First-principles data

| Compound | Symmetry | Method | DOS within ~0.4 eV of E_F [states/eV per atom] |
|---|---|---|---|
| NbZrSr2O6 | Fm-3m | GGA-PBEsol | 0.204 |